Calculations on orthorhombic Cr-Pd compound CrPd (#63) with r²SCAN yield a volume per atom of 14.8 A^3/atom.
Calculations on hexagonal Ga3O6B (#176) with HSE yield a calculated band-gap energy of 5.15 eV.
With r²SCAN+DMFT at 600 K with no U on the anions, paramagnetic, we obtain for monoclinic Ni6Mg4Ge2AsO16 (#12) an energy of the lowest-lying plasmon mode within DMFT (polarisation-averaged or polarised along the best-conducting direction) of 1.00 eV.
With GGA-PBEsol, we obtain for RuZn5 (P-62m) a ΔEf of -0.02 eV atom⁻¹.